According to SOGGA, La2PdAuAg4 (P1) (P1 order with 67% unlike pairs) has a density of states within about 0.4 eV of the Fermi level of 0.397 states/eV per atom. At the vdW-DF-cx level, O2BrF (Cc) (at 2 GPa) shows a calculated smallest direct gap of 1.697 eV. At the MEAM (force field) level, Fe5Co2Ni (P4/mmm) shows a bulk modulus of 198 GPa. At the r2SCAN+rVV10 level, Ca3MgO (Pm-3m) shows a formation energy of -1.27 eV per atom. According to DFT-PBEsol, ordered Cu3Si0.5Ge0.5 (Pmm2) (-1% uniaxial strain along [100]) has a volume of 12.0 Å³ per atom. At the DFT-PBEsol level, CsAgS3 (C2/c) (+2% biaxial strain in the (001) plane, other dimensions held) shows a hole mass (harmonic mean over directions) of 1.448 m_e, an energy relative to the unstrained cell of 2.144 meV/atom and a mean in-plane stress, positive in tension of 0.671 GPa. According to HSE06+D3, ordered BCl1.5I1.5 (P-6) (at 0.5 GPa) has a lattice constant a of 6.892 Å, a lattice constant c of 6.817 Å, a density of 3.012 g/cm³, a mean distance to the nearest neighbour of 1.920 Å, a shortest distance from Cl to its first shell of neighbours of 1.734 Å and a longest distance from Cl to its first shell of neighbours of 1.734 Å. At the DFT-PBEsol level, A15 V3Ir (Pm-3n) (+3% shear strain between [110] and [001]) shows a calculated band gap of 0.00 eV. Measurements on unstrained V3Ir (A15, Pm-3n) find a band gap of 0 eV (a metal, no gap).